DFT results

| compound | case | theory | remark | result |
|---|---|---|---|---|
| wet-etch step in which H3PO4 in water breaks the Ge-F bond of Ge(OH)3-F | extra explicit waters: 3, etchant: 1 M, mechanism: associative | ωB97M-V/C-PCM//B3LYP-D4 | this method missed its lab check | ΔG of the adduct intermediate with respect to the separate reactants at 25 °C -23.5 kJ mol⁻¹ |
| aqueous cleavage of the Si-O bond of Si(CH3)(OH)2-OSiH3 (a cluster model of a low-k organosilicate) by water (helped by F⁻) | extra explicit waters: 3, etchant: 1 M, mechanism: associative | LC-ωPBE-D3(BJ)/SMD//B3LYP-D4 | this method missed its lab check | ΔG of the adduct intermediate with respect to the separate reactants at 25 °C 80.7 kJ mol⁻¹; ΔG(TS2, Si–O cleavage + H transfer) vs. separated reactants at 25 °C 91.2 kJ mol⁻¹ |